Computed values

Formula; System; Method; Remark; Result
SiF2* → SiF* + F* on Mo(111); -; rev-vdW-DF2; this method missed its lab check; "ETS − EIS, with the adsorbed reactant as initial state 0.24 eV; Ea,app (from the gas-phase reactant) -2.76 eV"
elementary step NH2NH* + * → NH2* + NH* on Ru(0001); -; RPBE//rev-vdW-DF2; -; ETS − EIS, with the adsorbed reactant as initial state 0.57 eV
CHCHCHC* → CCHCHC* + H* on Rh(111); -; rev-vdW-DF2; this method missed its lab check; ETS − EIS, with the adsorbed reactant as initial state 0.33 eV
HN(CH3)2(a) → N(CH3)2(a) + H(a) step on the C49-TiSi2(021) slab terminated by Si (bulk cell with a < c < b); -; rev-vdW-DF2; this method missed its lab check; "ETS − EIS, with the adsorbed reactant as initial state 0.95 eV; Ea,app (from the gas-phase reactant) -0.18 eV"
SiH2Cl* → SiH2* + Cl* on Cu(111); -; RPBE//rev-vdW-DF2; -; ETS − EIS, with the adsorbed reactant as initial state 0.51 eV
CoHCl(ads) → CoCl(ads) + H(ads) on CoAl(110) with mixed Al/Co termination; -; RPBE//rev-vdW-DF2; the program warned about an electronic state; ETS − EIS, with the adsorbed reactant as initial state 0.01 eV
CH2CHCH(ads) → CHCHCH(ads) + H(ads) on Si-terminated tetragonal MoSi2(112); -; RPBE//rev-vdW-DF2; -; ETS − EIS, with the adsorbed reactant as initial state 1.44 eV
scission of surface-bound COH into surface-bound OH and a carbon adatom on the Si termination of NbSi2(10-12); -; optB88-vdW//rev-vdW-DF2; the same calculation in rev-vdW-DF2 missed its lab check; ETS − EIS, with the adsorbed reactant as initial state 0.57 eV
the reaction Ni(CH2CHCH2)(Cp)* → Ni(CH2CHCH2)* + (Cp)* on Al/Ni-terminated NiAl(110) precovered with 12.8 Al per nm²; 0.94 nm² cell; optB88-vdW//rev-vdW-DF2; "the same calculation in rev-vdW-DF2 missed its lab check on clean surfaces' barriers; DFT didn't follow the whole path"; "ETS − EIS, with the adsorbed reactant as initial state 0.46 eV; Ea,app (from the gas-phase reactant) -0.41 eV"
surface reaction SiI3CH2CHCH2_ads → CH2CHCH2_ads + SiI3_ads on NiSi2(111), Si termination; -; rev-vdW-DF2; "this method missed its lab check; only an estimate, as no saddle converged"; "ETS − EIS, with the adsorbed reactant as initial state 1.11 eV; Ea,app (from the gas-phase reactant) -0.20 eV"
the reaction CH3Br* → CH3* + Br* on Si-terminated tetragonal WSi2(112); -; RPBE//rev-vdW-DF2; -; "ETS − EIS, with the adsorbed reactant as initial state 0.59 eV; Ea,app (from the gas-phase reactant) 0.63 eV"
cleavage of fluorine from surface-bound AlCl2F, with AlCl2 and F both staying adsorbed, on Al3Ti(110) terminated by aluminum; -; r2SCAN+rVV10//rev-vdW-DF2; the same calculation in rev-vdW-DF2 missed its lab check; "ETS − EIS, with the adsorbed reactant as initial state 0.70 eV; Ea,app (from the gas-phase reactant) -1.59 eV"
cleavage of chlorine from surface-bound TaCl5, with TaCl4 and Cl both staying adsorbed, on Al3Ta(110) terminated by aluminum; -; rev-vdW-DF2; "this method missed its lab check; the program warned about an electronic state"; "ETS − EIS, with the adsorbed reactant as initial state 0.28 eV; Ea,app (from the gas-phase reactant) -2.02 eV"
surface reaction AlBr3* → AlBr2* + Br* on the Al-terminated γ-TiAl(110) surface; -; rev-vdW-DF2; this method missed its lab check; "ETS − EIS, with the adsorbed reactant as initial state 0.07 eV; Ea,app (from the gas-phase reactant) -2.04 eV"
the reaction CHNC* → CNC* + H* on Co(0001); -; RPBE//rev-vdW-DF2; -; ETS − EIS, with the adsorbed reactant as initial state 0.74 eV
the reaction NHNH* → NHN* + H* on W(110); -; RPBE//rev-vdW-DF2; -; "ETS − EIS, with the adsorbed reactant as initial state 1.17 eV; Ea,app (from the gas-phase reactant) -1.78 eV"
reaction Ni(CH3N(CH3)CH2C(CH3)O)* → Ni* + CH3N(CH3)CH2C(CH3)O* on Ni/Si-terminated NiSi(111); -; optB88-vdW//rev-vdW-DF2; "the same calculation in rev-vdW-DF2 missed its lab check; the barrier may be too low, as DFT didn't follow the whole path"; ETS − EIS, with the adsorbed reactant as initial state 0.75 eV
the reaction CHOH* → HCO* + H* on Ir(111); -; optB88-vdW//rev-vdW-DF2; the same calculation in rev-vdW-DF2 missed its lab check; ETS − EIS, with the adsorbed reactant as initial state 0.40 eV
SiH(CH3)2* → Si(CH3)2* + H* on Ni(111); -; RPBE//rev-vdW-DF2; -; ETS − EIS, with the adsorbed reactant as initial state 0.02 eV
NHN* → NH* + N* on ε-TaN(10-11) (N-terminated); -; optB88-vdW//rev-vdW-DF2; the same calculation in rev-vdW-DF2 missed its lab check; ETS − EIS, with the adsorbed reactant as initial state 0.76 eV
reaction H2* → 2 H* on Mo/N-terminated β-Mo2N(001); -; RPBE//rev-vdW-DF2; -; "ETS − EIS, with the adsorbed reactant as initial state 0.17 eV; Ea,app (from the gas-phase reactant) -0.16 eV"
CH2NH(ads) → CHNH(ads) + H(ads) on IrAl(110) with mixed Al/Ir termination; -; optB88-vdW//rev-vdW-DF2; the same calculation in rev-vdW-DF2 missed its lab check; "ETS − EIS, with the adsorbed reactant as initial state 0.65 eV; Ea,app (from the gas-phase reactant) -0.95 eV"